Simulation summary

| formula | symmetry | functional | remark | result | experimental value |
|---|---|---|---|---|---|
| IrPd3 | Pm-3m | DFT-PBE | - | density of electronic states g(E) within roughly 0.4 eV on either side of the Fermi level 1.503 states/eV per atom; max. Γ phonon freq. (computed cell) 217.1 cm-1; mixing enthalpy (reference states: Pd and Ir, both in space group Fm-3m) 139.8 meV/atom | - |
| Ba | Im-3m | DFT-PBEsol | - | density of electronic states g(E) within roughly 0.4 eV on either side of the Fermi level 1.401 states/eV per atom; shear modulus (VRH average) 6.32 GPa; polycrystalline Young's modulus (Hill) 15.43 GPa; C11 12.73 GPa; C12 7.50 GPa; C44 11.23 GPa | shear modulus = 4.9 GPa (bcc), Young's modulus = 12.4 GPa (BCC, 298 K), C11 = 12.6 GPa (single crystal), C12 = 8 GPa (single crystal), C44 = 9.5 GPa (single crystal) |
| LuRu | Pm-3m | DFT-PBEsol | - | density of electronic states g(E) within roughly 0.4 eV on either side of the Fermi level 0.994 states/eV per atom; shear modulus (VRH average) 59.65 GPa; polycrystalline Young's modulus (Hill) 156.9 GPa; C11 238.4 GPa; C12 93.43 GPa; C44 52.35 GPa | - |
| In | Cmce | DFT-PBE | - | density of electronic states g(E) within roughly 0.4 eV on either side of the Fermi level 0.322 states/eV per atom | - |
| rock-salt TiC | Fm-3m | DFT-PBE | - | density of electronic states g(E) within roughly 0.4 eV on either side of the Fermi level 0.160 states/eV per atom | - |
| fcc Cu | - | DFT-PBE | - | density of electronic states g(E) within roughly 0.4 eV on either side of the Fermi level 0.312 states/eV per atom | - |
| B6TaV2 | R-3m | DFT-PBE | - | density of electronic states g(E) within roughly 0.4 eV on either side of the Fermi level 0.428 states/eV per atom | - |
| Pd | Fm-3m | LDA (VWN) | - | density of electronic states g(E) within roughly 0.4 eV on either side of the Fermi level 1.761 states/eV per atom | - |
| AuTa | Pm-3m | DFT-PBEsol | - | density of electronic states g(E) within roughly 0.4 eV on either side of the Fermi level 1.168 states/eV per atom; max. Γ phonon freq. (computed cell) 112.3 cm-1; mixing enthalpy (reference states: Ta and Au, both in space group Im-3m) 156.4 meV/atom | - |
| fcc Al | - | DFT-PBEsol | doubtful | density of electronic states g(E) within roughly 0.4 eV on either side of the Fermi level 0.373 states/eV per atom; shear modulus (VRH average) 30.48 GPa; polycrystalline Young's modulus (Hill) 81.32 GPa; C11 108.0 GPa; C12 68.45 GPa; ν (Hill average) 0.334 | shear modulus = 25.5 GPa (293 K, 99.99% purity), Young's modulus = 69 GPa (bulk), C11 = 107 GPa (fcc, single crystal), C12 = 61.3 GPa (cubic, single crystal, 298 K), Poisson's ratio = 0.34 (face-centered cubic) |
| AlRu2Ti | P4/mmm | revPBE | - | density of electronic states g(E) within roughly 0.4 eV on either side of the Fermi level 0.577 states/eV per atom | - |
| NiSe2 | Pa-3 | DFT-PBE | - | density of electronic states g(E) within roughly 0.4 eV on either side of the Fermi level 0.669 states/eV per atom | - |